{"formula": "Hf1 N2 Ti3 Zr4", "sg": "Fmmm", "xc": "optB86b-vdW", "mean density of states in a window of roughly ±0.4 eV centred on EF [states/eV per atom]": 0.972}
{"formula": "Ti6FeRuRh4", "sg": "I4/mmm", "xc": "r²SCAN", "mean density of states in a window of roughly ±0.4 eV centred on EF [states/eV per atom]": 0.848, "highest Γ-point phonon frequency of the simulation cell [1/cm]": 302.6, "Ti₃FeRh₂–Ti₃RuRh₂ mixing energy (P4/mmm endmembers as reference) [meV/atom]": 5.891}
{"formula": "Ga4 Hf1 Mo2 Ti5", "sg": "C2/m", "case": "(001) plane strained biaxially by +2.4%", "xc": "r²SCAN+SOC", "mean density of states in a window of roughly ±0.4 eV centred on EF [states/eV per atom]": 0.561, "energy relative to the unstrained structure [meV/atom]": 14.87, "average in-plane normal stress (+ tensile, − compressive) [GPa]": 5.934}
{"formula": "V2MoZn", "sg": "Immm", "xc": "BEEF-vdW", "mean density of states in a window of roughly ±0.4 eV centred on EF [states/eV per atom]": 1.032}